Simulation summary

## Ba2AuP (R-3m)
WC results
formation energy from the elements: -0.84 eV/atom

## BaAuCd3 (I4mm)
PBEsol results
formation energy from the elements: -0.38 eV/atom